Computed values

We ran r2SCAN+rVV10 on Sr2OsH6 (Fm-3m, no. 225) and found that its largest Brillouin scattering figure of merit n⁷p²/ρv is 86.0 10⁻⁹ m² s/kg, its pressure dependence of the mean index of refraction d⟨n⟩/dP is 7.22 10⁻³ per GPa, its maximum stress-optic coefficient is 5.11 per TPa and its maximum acousto-optic figure of merit M_2 for longitudinal waves is 3.48 10⁻¹⁵ s³/kg.
When HgZn(AsO4)(OH) (Pnma, no. 62) is calculated with r2SCAN meta-GGA, the electronic contribution to the dielectric constant from r2SCAN is 3.87.
We ran r2SCAN+rVV10 on cubic vacancy-ordered double perovskite rubidium hexaiodotellurate and found that its hole effective mass in the heaviest direction is 1.20 m₀, its VB1–VB2 splitting at the VBM is 0.00 eV, its smallest splitting between the lowest and next conduction bands near the conduction band minimum is 1.36 eV, its minimum splitting between the top two valence bands near the VBM is 0.00 eV, its abs(E_c↑ − E_c↓) is 0.00 eV and its absolute VBM offset between spin channels is 0.00 eV.
When TlCoO2 (P2_1/m, no. 11) is calculated with r2SCAN with spin-orbit coupling, the spin splitting at the top of the valence band with the r2SCAN meta-GGA is 0.000 meV, the r2SCAN Rashba coefficient α_R at the valence band maximum is 0.00 eV Å, the spin splitting at the bottom of the conduction band with the r2SCAN meta-GGA is 0.000 meV, the r²SCAN conduction-band-edge Rashba constant is 0.00 eV Å and the valley splitting at the valence band maximum (r2SCAN) is 0.000 meV.
We ran r2SCAN+rVV10 on ordered BiBr1.5Cl1.5 (P312, no. 149) (remark: with a line 91% as strong at 154 cm⁻¹) and found that its frequency of the most intense Raman mode in the 120–400 cm⁻¹ range is 235 cm⁻¹.
We ran r2SCAN meta-GGA on sodium hexafluorophosphate (NaPF6) (R-3m, no. 166) and found that its E_form is -2.9 eV/atom.
When Si4OCl4 (Pm, no. 6) is calculated with r2SCAN+D4, the calculated E_P at the smallest direct gap is 0.00 eV.
When Pb5Sn(CO3)6 (Cm, no. 8) is calculated with r2SCAN meta-GGA, the theoretical density is 6.37 g/cm3, the formation energy ΔE_cp relative to the most competing phases is 46 meV per atom and the atomisation energy per atom is 5.26 eV/atom.
We ran r2SCAN meta-GGA on TiTaC2 (R-3m) and found that its theoretical density is 9.86 g/cm3, its formation energy ΔE_cp relative to the most competing phases is 3 meV per atom, its atomisation energy per atom is 7.86 eV/atom and its N(E_F) is 0.28 per eV per atom.
When Pr2Ta2O7Cl2 (C2/m, no. 12) is calculated with r2SCAN meta-GGA, the clamped-ion dielectric permittivity ε(∞) is 4.53, the frequency of the lowest-lying optical mode is 61 cm⁻¹, the highest phonon frequency at Γ with the non-analytical term correction is 902 cm⁻¹, the maximum principal refractive index n_max is 2.17 and the max. principal BEC of Ta is 8.03 e.
We ran r2SCAN+rVV10 on Sr2Pd2Cd (Immm, no. 71) and found that its volume is 25 Å^3/atom.
When NaLuGeS4 (P2_1, no. 4) is calculated with r2SCAN meta-GGA, the theoretical density is 3.99 g/cm3, the formation energy ΔE_cp relative to the most competing phases is 52 meV per atom and the atomisation energy per atom is 4.32 eV/atom.
We ran rev-vdW-DF2 on BeICl (Cmmm, no. 65) and found that its magnetization M is 0.0 μ_B/atom.
Experiment gives BiAsO4 (phase not stated) a density of 7.14 g/cm³. When BiAsO4 (I41/amd) is calculated with r2SCAN meta-GGA, the theoretical density is 6.76 g/cm3, the formation energy ΔE_cp relative to the most competing phases is 17 meV per atom and the atomisation energy per atom is 4.17 eV/atom.
We ran evGW0 from r2SCAN on NaLiPdS2 (Imm2, no. 44) and found that its lowest direct quasiparticle bandgap at the evGW₀ level is 2.80 eV.
We ran r2SCAN+rVV10 on lead metavanadate (PbV2O6) (P-3, no. 147) and found that its volume is 13 Å^3/atom.
When Sc2OsIn (P4/mmm, no. 123) (pair: In Os) is calculated with a learned potential, in random cells that it relaxed and DFT didn't, the E_ord (MLIP) is 63 meV per atom.
When hexagonal InGaO3 (P6_3/mmc, no. 194) is calculated with r2SCAN meta-GGA, the m_e* is 0.23 m₀.
When zinc-blende ZnS (F-43m) (temperature: 300, bands: hse06, carriers: holes, doping: 19) is calculated with strained cells' stresses (r2SCAN), the longitudinal modulus used as AMSET input is 126 GPa.
We ran HSE06 hybrid DFT on TlScTe2 (R-3m) and found that its calculated direct band gap is 1.08 eV and its calculated E_g^SOC is 0.35 eV.
We ran r2SCAN meta-GGA on Ru2Pd2Be3Al (P4/mmm) and found that its E_form is -0.5 eV/atom.
We ran r2SCAN+rVV10 on K2Cd3Br8 (R-3m) and found that its volume is 33 Å^3/atom.
We ran r2SCAN meta-GGA on Fe2RhPd (I4/mmm, no. 139) and found that its calculated energy band gap is 0.0 eV.
When Cs2Sr2(CO3)3 (I213) is calculated with DFT (PBEsol), the calculated energy band gap is 4.6 eV.